Within PBEsol, Sn₂CdSeTe₂ in P3m1 (in the unit cell of Sn₂GeSeTe₂) is found to have a mean distance to the closest neighbouring atom of 2.989 Å and an average distance from the Cd site to its 6 nearest neighbors of 2.942 Å.

Within PBEsol, Al3As2Sb in P3m1 (+1.5% uniaxial strain along [1-100], other dimensions held) is found to have a mean distance to the closest neighbouring atom of 2.513 Å, a shortest As–neighbor distance in the first coordination shell of 2.477 Å and a longest As bond length in the first coordination shell of 2.525 Å.

InGa₅Sc₂N₈ in P4̄2m (in the unit cell of InGa₅Al₂N₈) was studied in PBEsol, where its mean distance to the closest neighbouring atom equals 1.937 Å and its average distance from the Sc site to its 4 nearest neighbors equals 2.017 Å.

cubic AlAs ((001) plane strained biaxially by -4.5%, remaining dimensions unchanged) was studied in PBE, where its mean distance to the closest neighbouring atom equals 2.408 Å, its shortest As–neighbor distance in the first coordination shell equals 2.408 Å and its longest As bond length in the first coordination shell equals 2.408 Å.

Within PBE, W₃O₈ in Cmmm ((001) plane strained biaxially by +1.5%, remaining dimensions unchanged) is found to have a mean distance to the closest neighbouring atom of 1.933 Å, a shortest W–neighbor distance in the first coordination shell of 1.907 Å and a longest W bond length in the first coordination shell of 2.170 Å.

WMoSTe₃ in P3m1 ((0001) plane strained biaxially by +2%, remaining dimensions unchanged) was studied in rev-vdW-DF2, where its mean distance to the closest neighbouring atom equals 2.651 Å, its shortest Mo–neighbor distance in the first coordination shell equals 2.480 Å and its longest Mo bond length in the first coordination shell equals 2.747 Å.

Pt₃Zn in Pm3̄m (in the unit cell of Ag₃Zn) was studied in PBE, where its mean distance to the closest neighbouring atom equals 2.890 Å and its average distance from the Pt site to its 12 nearest neighbors equals 2.890 Å.

A sheet of CoSe was studied in PBE, where its mean distance to the closest neighbouring atom equals 2.307 Å, its z_max − z_min of the atomic positions equals 2.700 Å, its unit-cell edge length a equals 3.741 Å and its average distance from the Co site to its 8 nearest neighbors equals 2.476 Å.

CdZnP₂S₆ in C2 ((001) plane strained biaxially by +2%, remaining dimensions unchanged) was studied in PBE+D3(BJ), where its mean distance to the closest neighbouring atom equals 2.167 Å, its shortest Zn–neighbor distance in the first coordination shell equals 2.580 Å and its longest Zn bond length in the first coordination shell equals 2.597 Å.

Within PBEsol, a 2D sheet of Zn₂FeO₆ is found to have a mean distance to the closest neighbouring atom of 1.883 Å, a z_max − z_min of the atomic positions of 1.922 Å, a unit-cell edge length a of 5.103 Å and an average distance from the Zn site to its 6 nearest neighbors of 2.011 Å.

B2 CoGa in Pm3̄m ((110) plane strained biaxially by +3%, remaining dimensions unchanged) was studied in PBE, where its mean distance to the closest neighbouring atom equals 2.521 Å, its shortest Ga–neighbor distance in the first coordination shell equals 2.521 Å and its longest Ga bond length in the first coordination shell equals 2.570 Å.

InGaAsSb in R3m ((0001) plane strained biaxially by -4.5%, remaining dimensions unchanged) was studied in PBE, where its mean distance to the closest neighbouring atom equals 2.575 Å, its shortest As–neighbor distance in the first coordination shell equals 2.524 Å and its longest As bond length in the first coordination shell equals 2.618 Å.

In₂AlAs₂Sb in Imm2 (uniaxially strained by +2% along [001], zero transverse strain) was studied in LDA, where its mean distance to the closest neighbouring atom equals 2.597 Å, its shortest As–neighbor distance in the first coordination shell equals 2.516 Å and its longest As bond length in the first coordination shell equals 2.645 Å.

Mn₆GaBi in P6̄m2 (uniaxially strained by +1.6% along [0001], zero transverse strain) was studied in PBE, where its mean distance to the closest neighbouring atom equals 2.548 Å, its shortest Mn–neighbor distance in the first coordination shell equals 2.381 Å and its longest Mn bond length in the first coordination shell equals 3.037 Å.

Within rVV10, CuGeO₂ in P4/nmm (in the unit cell of SnGeO₂) is found to have a mean distance to the closest neighbouring atom of 1.985 Å and an average distance from the Cu site to its 4 nearest neighbors of 1.930 Å.

Hg₄SSeTe₂ in P3m1 (in the unit cell of Cd₄SSeTe₂) was studied in r2SCAN, where its mean distance to the closest neighbouring atom equals 2.687 Å and its average distance from the Hg site to its 4 nearest neighbors equals 2.727 Å.

Bi2O2Se in I4/mmm (+1.5% shear strain between [100] and [001]) was studied in PBE, where its mean distance to the closest neighbouring atom equals 2.521 Å, its shortest Se–neighbor distance in the first coordination shell equals 3.287 Å and its longest Se bond length in the first coordination shell equals 3.925 Å.

YIn₂AlO₆ in R3 (in the unit cell of ScIn₂AlO₆) was studied in PBEsol, where its mean distance to the closest neighbouring atom equals 1.971 Å and its average distance from the Y site to its 6 nearest neighbors equals 2.248 Å.

Within r2SCAN, In6P2As3Sb in P3m1 (+3% biaxial strain in the (0001) plane, other dimensions held) is found to have a mean distance to the closest neighbouring atom of 2.831 Å, a shortest Sb–neighbor distance in the first coordination shell of 3.145 Å and a longest Sb bond length in the first coordination shell of 3.199 Å.

InVP₂Br₂ in Pm (in the unit cell of InVP₂I₂) was studied in PBE+D3(BJ), where its mean distance to the closest neighbouring atom equals 2.517 Å and its mean radius of the first coordination shell around the bromine site equals 2.813 Å.

Na2O in Pn-3m (on the lattice of Ag2O) was studied in PBE, where its mean distance to the closest neighbouring atom equals 2.085 Å and its average distance from the Na site to its 2 nearest neighbors equals 2.085 Å.

Within PBE, ordered Cd₀.₅Zn₀.₅O in P4̄m2 (in the unit cell of MgZnO₂) is found to have a mean distance to the closest neighbouring atom of 1.952 Å and an average distance from the Cd site to its 4 nearest neighbors of 2.105 Å.

Within PBE, a sheet of Ga2SeTe2 is found to have a mean distance to the closest neighbouring atom of 2.703 Å, a z_max − z_min of the atomic positions of 6.667 Å, a unit-cell edge length a of 3.912 Å and an average distance from the Ga site to its 6 nearest neighbors of 2.820 Å.

Within PBEsol, Ta₃NiSi₄ in Pm ((001) plane strained biaxially by -4.5%, remaining dimensions unchanged) is found to have a mean distance to the closest neighbouring atom of 2.317 Å, a shortest Ni–neighbor distance in the first coordination shell of 2.141 Å and a longest Ni bond length in the first coordination shell of 2.823 Å.

TiNbV₂N₄ in P3m1 ((0001) plane strained biaxially by -4.5%, remaining dimensions unchanged) was studied in PBEsol, where its mean distance to the closest neighbouring atom equals 1.913 Å, its shortest V–neighbor distance in the first coordination shell equals 1.912 Å and its longest V bond length in the first coordination shell equals 2.124 Å.

WMoN2 in P-3m1 (+3% uniaxial strain along [0001], other dimensions held) was studied in PBE, where its mean distance to the closest neighbouring atom equals 2.208 Å, its shortest N–neighbor distance in the first coordination shell equals 2.204 Å and its longest N bond length in the first coordination shell equals 2.221 Å.

ReCoCuPb in F4̄3m (in the unit cell of MnCoCuPb) was studied in PBE, where its mean distance to the closest neighbouring atom equals 2.697 Å and its average distance from the Re site to its 8 nearest neighbors equals 2.697 Å.

Within PBE, a sheet of Bi2Sb4Se6Te3 (+2.4% biaxial strain in its plane) is found to have a mean distance to the closest neighbouring atom of 2.913 Å, a z_max − z_min of the atomic positions of 7.099 Å, a shortest Te–neighbor distance in the first coordination shell of 3.201 Å and a longest Te bond length in the first coordination shell of 3.264 Å.

Within PBEsol, In2AlP2Sb in P3m1 (on the lattice of In2AlAs2Sb) is found to have a mean distance to the closest neighbouring atom of 2.562 Å and an average distance from the P site to its 4 nearest neighbors of 2.576 Å.

Sc2AlB3N6 in P3m1 (on the lattice of Ga2AlB3N6) was studied in r²SCAN+D3(BJ), where its mean distance to the closest neighbouring atom equals 1.765 Å and its mean radius of the first coordination shell around the scandium site equals 2.100 Å.

A 2D sheet of ZrSnSe₄ (both in-plane lattice constants changed by +2%) was studied in PBEsol, where its mean distance to the closest neighbouring atom equals 2.694 Å, its z_max − z_min of the atomic positions equals 3.130 Å, its shortest Se–neighbor distance in the first coordination shell equals 2.683 Å and its longest Se bond length in the first coordination shell equals 2.798 Å.

A 2D sheet of HfSSe was studied in PBE, where its mean distance to the closest neighbouring atom equals 2.598 Å, its z_max − z_min of the atomic positions equals 3.238 Å, its unit-cell edge length a equals 3.710 Å, its unit cell dimension b equals 6.421 Å and its average distance from the Hf site to its 6 nearest neighbors equals 2.622 Å.